Calculated properties

La₂PdSn₃ [Cm] / r2SCAN meta-GGA / La 5d orbital occupancy per atom: 2.2 / E_F-referenced center of mass of the occupied La 5d partial DOS: -2.02 eV / La 4f orbital occupancy per atom: 0.1 / E_F-referenced center of mass of the occupied La 4f partial DOS: -1.47 eV / Pd 4d orbital occupancy per atom: 9.3 / E_F-referenced center of mass of the occupied Pd 4d partial DOS: -3.18 eV
SrBiGaS₄ [P2₁/m] / r²SCAN+rVV10 / S 3p orbital occupancy per atom: 4.8 / S 3p-band center vs. VBM (occupied states): -2.06 eV
SrCaIn2Br6 [R3] / r²SCAN+rVV10 / In 5s orbital occupancy per atom: 2.0 / In 5s-band center vs. VBM (occupied states): -2.06 eV / In 5p orbital occupancy per atom: 0.8 / Br 4p orbital occupancy per atom: 5.6 / Br 4p-band center vs. VBM (occupied states): -2.07 eV
Tl₂Ra₃O₅Cl₂ [I4/mmm] / r2SCAN meta-GGA / Cl 3p orbital occupancy per atom: 5.7 / E_F-referenced center of mass of the occupied Cl 3p partial DOS: -3.14 eV